Computed values

Crystal, Symmetry, System, Method, Calculated band-gap energy [eV]
CaLaGeSn, "Amm2, #38", -, HSE06, 0.00
FePSe, "P2₁/c, #14", "[001] axis strained by +1.5%, remaining dimensions unchanged", rSCAN, 0.40